Computed values

LDA gives Ge-doped tetragonal Hf0.5Zr0.5O2 (P42/nmc) with 3.12% of the cation sites substituted (zero external stress, random alloy modelled by one Zr16Hf15GeO64 SQS) (remark: not checked against measurements) a mean high-frequency relative permittivity of 5.39.
PBEsol predicts that polar Pca2₁ Hf0.5Zr0.5O2 containing Be on 3.12% of cation sites together with compensating O-site vacancies on 1.56% of O sites (zero external stress, random alloy modelled by one Zr16Hf15BeO63 SQS) (remark: not checked against measurements) has a mean high-frequency relative permittivity of 5.23.
HSE06 gives monoclinic HfO2 (P21/c) alloyed with Lu and Nb at 3.12% and 3.12% of the metal sites, respectively (zero external stress, random alloy modelled by one Hf30LuNbO64 SQS) (remark: not checked against measurements) a mean high-frequency relative permittivity of 4.30.
PBEsol predicts that yttrium-doped tetragonal HfO2 (space group P42/nmc) with Y on 12.5% of its cation sites and compensating vacancies on 3.12% of its O sites (epitaxial constraint: polar phase (111), biaxial strain 0%, orientation of lowest energy for this phase, 1 SQS, Hf28Y4O62) (remark: not checked against measurements; the tetragonal cell is distorted, and is tetragonal only on average) has a mean high-frequency relative permittivity of 5.02.
LDA gives charge-compensated P-doped monoclinic Hf0.5Zr0.5O2 (P21/c) with P on 12.5% of the metal sites and metal vacancies on 3.12% of the metal sites (zero external stress, random alloy modelled by one Zr14Hf13P4O64 SQS) (remark: not checked against measurements) a mean high-frequency relative permittivity of 4.85.
PBEsol predicts that monoclinic HfO2 (P21/c) alloyed with Al and Nb at 12.5% and 12.5% of the metal sites, respectively (zero external stress, random alloy modelled by one Hf24Al4Nb4O64 SQS) (remark: not checked against measurements) has a mean high-frequency relative permittivity of 5.08.
r²SCAN+rVV10 gives tetragonal (P42/nmc) Hf0.5Zr0.5O2 with Sr on 3.12% of the cation sites and compensating vacancies on 1.56% of the O sites (clamped to the polar phase's (111) plane at +1% biaxial strain, in its own lowest orientation, one quasi-random Zr16Hf15SrO63 cell) (remark: not checked against measurements; the tetragonal cell is distorted, and is tetragonal only on average) a mean high-frequency relative permittivity of 4.87.
r²SCAN+rVV10 predicts that calcium-doped tetragonal HfO2 (space group P42/nmc) with Ca on 3.12% of its cation sites and compensating vacancies on 1.56% of its O sites (epitaxial constraint: polar phase (111), biaxial strain +2%, orientation of lowest energy for this phase, 1 SQS, Hf31CaO63) (remark: not checked against measurements; the tetragonal cell is distorted, and is tetragonal only on average) has a mean high-frequency relative permittivity of 4.65.
r2SCAN gives aluminum-doped tetragonal ZrO2 (space group P42/nmc) with Al on 6.25% of its cation sites and compensating vacancies on 1.56% of its O sites (epitaxial constraint: polar phase (001), biaxial strain +1%, orientation of lowest energy for this phase, 1 SQS, Zr30Al2O63) (remark: not checked against measurements; the tetragonal cell is distorted, and is tetragonal only on average) a mean high-frequency relative permittivity of 4.70.
r2SCAN gives monoclinic ZrO2, space group P21/c, doped with magnesium (3.12% of cation sites) and containing 1.56% compensating oxygen vacancies (zero external stress, random alloy modelled by one Zr31MgO63 SQS) (remark: not checked against measurements) a mean high-frequency relative permittivity of 4.77.
r2SCAN predicts that ytterbium-doped tetragonal HfO2 (space group P42/nmc) with Yb on 6.25% of its cation sites and compensating vacancies on 1.56% of its O sites (zero external stress, random alloy modelled by one Hf30Yb2O63 SQS) (remark: not checked against measurements; the tetragonal cell is distorted, and is tetragonal only on average) has a mean high-frequency relative permittivity of 4.66.
PBEsol predicts that polar Pca2₁ Hf0.25Zr0.75O2 containing Ba on 6.25% of cation sites together with compensating O-site vacancies on 3.12% of O sites (zero external stress, random alloy modelled by one Zr23Hf7Ba2O62 SQS) (remark: not checked against measurements) has a mean high-frequency relative permittivity of 5.35.
r²SCAN+rVV10 gives tetragonal (P42/nmc) ZrO2 with Gd on 6.25% of the cation sites and compensating vacancies on 1.56% of the O sites (clamped to the polar phase's (001) plane at -3% biaxial strain, in its own lowest orientation, one quasi-random Zr30Gd2O63 cell) (remark: not checked against measurements) a mean high-frequency relative permittivity of 5.05.
LDA predicts that tetragonal (P42/nmc) ZrO2 (clamped to the polar phase's (111) plane at +1% biaxial strain, in its own lowest orientation) (remark: not checked against measurements) has a mean high-frequency relative permittivity of 5.57.
HSE06 predicts that P42/nmc tetragonal ZrO2:(Y,F), Y on 12.5% of cation sites, F on 6.25% of anion sites (zero external stress, random alloy modelled by one Zr28Y4O60F4 SQS) (remark: not checked against measurements; the tetragonal cell is distorted, and is tetragonal only on average) has a mean high-frequency relative permittivity of 4.48.
r²SCAN+rVV10 predicts that tetragonal (P42/nmc) HfO2 (clamped to the polar phase's (001) plane at 0% biaxial strain, in its own lowest orientation) (remark: not checked against measurements) has a mean high-frequency relative permittivity of 4.75.
PBEsol predicts that Zr-doped tetragonal HfO2 (P42/nmc) with 50% of the cation sites substituted (zero external stress, random alloy modelled by one Hf16Zr16O64 SQS) (remark: not checked against measurements) has a mean high-frequency relative permittivity of 5.39.
r2SCAN gives polar orthorhombic (Pca21) HfO2 with Sm on 18.8% of the cation sites and compensating vacancies on 4.69% of the O sites (stress-free, one quasi-random Hf26Sm6O61 cell) (remark: not checked against measurements; the polar phase is strongly distorted) a mean high-frequency relative permittivity of 4.57.
r²SCAN+rVV10 predicts that La,Nb-codoped polar orthorhombic HfO2 (Pca2₁) with 12.5% La and 12.5% Nb on the cation sites (zero external stress, random alloy modelled by one Hf24La4Nb4O64 SQS) (remark: not checked against measurements) has a mean high-frequency relative permittivity of 4.94.
PBEsol predicts that gadolinium–scandium co-doped tetragonal ZrO2 (P42/nmc), on 6.25% and 6.25% of cation sites respectively, with 3.12% of O sites vacant as compensation (zero external stress, random alloy modelled by one Zr28Gd2Sc2O62 SQS) (remark: not checked against measurements) has a mean high-frequency relative permittivity of 5.46.
LDA gives P21/c monoclinic Hf0.5Zr0.5O2 with 3.12% La and 3.12% Gd cation-site substitution and 1.56% compensating O-site vacancies (zero external stress, random alloy modelled by one Hf15Zr15LaGdO63 SQS) (remark: not checked against measurements) a mean high-frequency relative permittivity of 5.10.
r2SCAN predicts that strontium-doped tetragonal HfO2 (space group P42/nmc) with Sr on 6.25% of its cation sites and compensating vacancies on 3.12% of its O sites (epitaxial constraint: polar phase (111), biaxial strain +2%, orientation of lowest energy for this phase, 1 SQS, Hf30Sr2O62) (remark: not checked against measurements; the tetragonal cell is distorted, and is tetragonal only on average) has a mean high-frequency relative permittivity of 4.57.
HSE06 predicts that monoclinic ZrO2 (P21/c) alloyed with Sr and Mo at 6.25% and 6.25% of the metal sites, respectively (zero external stress, random alloy modelled by one Zr28Sr2Mo2O64 SQS) (remark: not checked against measurements) has a mean high-frequency relative permittivity of 4.53.
LDA predicts that barium-doped tetragonal ZrO2 (space group P42/nmc) with Ba on 3.12% of its cation sites and compensating vacancies on 1.56% of its O sites (epitaxial constraint: polar phase (001), biaxial strain -2%, orientation of lowest energy for this phase, 1 SQS, Zr31BaO63) (remark: not checked against measurements) has a mean high-frequency relative permittivity of 5.54.
r2SCAN predicts that monoclinic (P21/c) HfO2 with Al on 6.25% of the cation sites and F on 3.12% of the anion sites (stress-free, one quasi-random Hf30Al2O62F2 cell) (remark: not checked against measurements) has a mean high-frequency relative permittivity of 4.41.
PBEsol predicts that polar orthorhombic ZrO2 (space group Pca2_1) with compensating V_O on 3.12% of O sites and Sr on 6.25% of cation sites, the dopants filling adjacent cation planes normal to the b axis in turn (unstrained Zr30Sr2O62 supercell) (remark: not checked against measurements) has a mean high-frequency relative permittivity of 5.36.
HSE06 gives gadolinium- and titanium-doped Pca2_1 HfO2 with the two dopants on 6.25% and 3.12% of the cation sites respectively and 1.56% of the O sites vacant for charge compensation (zero external stress, random alloy modelled by one Hf29Gd2TiO63 SQS) (remark: not checked against measurements) a mean high-frequency relative permittivity of 4.40.
r2SCAN gives monoclinic (P21/c) ZrO2 with Al on 6.25% of the cation sites, Si on 3.12% of the cation sites and compensating vacancies on 1.56% of the O sites (stress-free, one quasi-random Zr29Al2SiO63 cell) (remark: not checked against measurements) a mean high-frequency relative permittivity of 4.66.
r2SCAN predicts that polar orthorhombic (Pca21) ZrO2 with Mg on 6.25% of the cation sites and compensating vacancies on 3.12% of the O sites (stress-free, one quasi-random Zr30Mg2O62 cell) (remark: not checked against measurements) has a mean high-frequency relative permittivity of 4.87.
HSE06 predicts that yttrium–gallium co-doped tetragonal ZrO2 (P42/nmc), on 3.12% and 3.12% of cation sites respectively, with 1.56% of O sites vacant as compensation (zero external stress, random alloy modelled by one Zr30YGaO63 SQS) (remark: not checked against measurements) has a mean high-frequency relative permittivity of 4.66.
LDA gives Sn-doped tetragonal HfO2 (P42/nmc) with 37.5% of the cation sites substituted (zero external stress, random alloy modelled by one Hf20Sn12O64 SQS) (remark: not checked against measurements; the tetragonal cell is distorted, and is tetragonal only on average) a mean high-frequency relative permittivity of 5.07.
LDA gives tetragonal (P42/nmc) ZrO2 with Ce on 9.38% of the cation sites (stress-free, one quasi-random Zr29Ce3O64 cell) (remark: not checked against measurements) a mean high-frequency relative permittivity of 5.84.